Simulation summary

RbKP2F8 in C2 (at the lattice parameters of RbKAs2F8) was studied in DFT-r2SCAN (remark: without LO-TO splitting), where its highest Γ-point phonon frequency equals 801 cm-1. Pb7S2Se3Te2 in R3m was studied in PET-OMAD-S (machine-learned potential), where its volume equals 37 Å³ per atom. Co2Ni3Ag in P4/mmm was studied in DFT-PBEsol, where its elastic stiffness c13 equals 164.3 GPa, its elastic stiffness c33 equals 260.3 GPa, its elastic stiffness c44 equals 110.3 GPa, its maximum atom-resolved spin moment equals 1.746 Bohr magnetons, its ν_H equals 0.311 and its polycrystalline longitudinal sound velocity equals 5.701 km s⁻¹. V3Mo2Ru in P4/mmm was studied in PET-OMAD-S (machine-learned potential), where its formation energy per atom equals -0.2 eV/atom. nickel tungstate (NiWO4) in P2/c ((010) in-plane biaxial strain of +1.5%) was studied in DFT-HSE06 (remark: not the ground state), where its maximum first-shell bond length around nickel equals 2.091 angstrom and its (010) out-of-plane strain equals -1.326 %. Al2Ga2Sb3P in Cmm2 was studied in DFT-r2SCAN, where its formation energy per atom equals -0.3 eV/atom. Within DFT-PBEsol, TiV3CN3 in Pm-3m is found to have a calculated VBM–CBM gap of 0.0 eV. Within DFT-r2SCAN, Ti2ZnSn in P4/mmm is found to have a formation energy per atom of -0.3 eV/atom. Within mTASK, PtPdSe4 in C2/m (-0.75% biaxial strain in the (100) plane) is found to have a DOS within ~0.2 eV of E_F of 0.252 states/eV per atom. Within PET-OMAD-S (machine-learned potential), In4Al3Sb6As in R3m is found to have a formation energy per atom of -0.1 eV/atom. Within PET-OMat-S (machine-learned potential), MoTi2SiC4 in P3m1 is found to have an elastic stiffness c44 of 52.07 GPa, a ν_H of 0.367, a polycrystalline longitudinal sound velocity of 7.446 km s⁻¹, a polycrystalline transverse sound velocity of 3.415 km s⁻¹ and a Debye temperature from elastic constants of 493.3 K. Ag2GeS3 in Cc was studied in DFT-HSE06, where its formation energy per atom equals -0.3 eV/atom. When Ag2GeS3 (Cmc21) is measured, the formation enthalpy is -198 kJ/mol (298 K, EMF). Within DFT-r2SCAN, MoIr5 in Cmmm (at p = 12 GPa) is found to have a min. optical phonon freq. at Γ (imag. as negative) of 112.8 cm-1. Be3ZnS3Se in P3m1 was studied in mBJ, where its calculated VBM–CBM gap equals 4.1 eV. Al2Ga3P3Se3 in Pm was studied in DFT-PBEsol, where its directionally averaged hole effective mass (harmonic mean) equals 0.597 m₀, its G_VRH equals 32.14 GPa, its E_Hill equals 81.08 GPa, its highest Gamma-point phonon wavenumber of the calculated cell equals 439.2 cm-1, its mixing energy relative to Ga5P3Se3 and Al5P3Se3 in the Pmm2 structure equals -2.793 meV/atom and its ν_H equals 0.261. Ag2CdSiS3Se in Cm was studied in LAK (remark: doubtful: it includes the strain energy of another functional's geometry), where its formation energy per atom equals -0.6 eV/atom.